Ca₂SCl₂ (space group R-3m, #166), sulfur-site oxygen, 1 in 7 / HSE06+D3(BJ) (remark: doubtful: it includes the strain energy of another functional's geometry) / substitution energy E_sub: -0.22 eV
Sr4OCl6 (space group P63mc), K substituting for Sr (10-fold site), 1 in 16 / r²SCAN / calculated maximum gap around the Fermi energy: 4.802 eV / calculated highest occupied to lowest unoccupied eigenvalue gap: 0.407 eV
Cd5ZnS2Se4 (space group P31m), (10-10) surface, 6.3 Å film / r²SCAN / electron affinity: 3.82 eV
Rh₃MnZr₄ (space group P4/mmm, #123), zirconium-site tantalum (8-fold site), 1 in 16 / r²SCAN / a-axis length: 3.268 angstrom / unit cell dimension c: 12.83 angstrom / average distance from the dopant site to its 8 nearest neighbors: 2.738 angstrom / ΔV/V (per-atom volumes): -0.590 %
Si₂CGe (space group Pmc2₁, #26) / r²SCAN / mean density of states in a window of roughly ±0.4 eV centred on E_F: 0.078 states/eV per atom
ScSe₂, scandium-site titanium in a sheet, 1 in 12 / r²SCAN / electron affinity: 5.08 eV
tetragonal perovskite HfSrO₃, hafnium-site tungsten, 1 in 6 / GGA-PBEsol / substitution energy E_sub: 5.45 eV
Al₃Fe₈ (space group R-3m, #166) / r²SCAN (remark: doubtful: it includes the strain energy of another functional's geometry) / heat of formation: -0.17 eV per atom
Mg2TaN3 (space group C2/m), (010) surface, 4.6 Å film / r²SCAN / mean nearest-neighbour distance: 2.066 angstrom / slab thickness between the outermost nuclei: 3.309 angstrom / shortest interatomic distance: 1.978 angstrom
Hf₃N₄ (space group R-3m, #166), (10-11) slab, 14.6 Å film / r²SCAN / valence band maximum below the vacuum level: 5.44 eV
RuY₃Mg₇ (space group P6₃/mmc, #194), yttrium-site lanthanum, 1 in 12 / r²SCAN / mean density of states in a window of roughly ±0.4 eV centred on E_F: 0.612 states/eV per atom
Sr2Sc2Ag2Te3Se3 (space group Amm2) / r2SCAN+rVV10 / harmonic mean of the directional hole effective masses: 0.359 m0